At the r2SCAN level, cubic ZrC shows a unit cell dimension a of 4.712 Å. Measurements on it find a = 4.685 Å.